Calculated properties

Within PBEsol, TaNb2N3 (R32) is found to have a formation energy from the elements of -1.3 eV per atom.
Within LDA, Y2SSe2 (R3m) is found to have a formation energy from the elements of -2.0 eV per atom.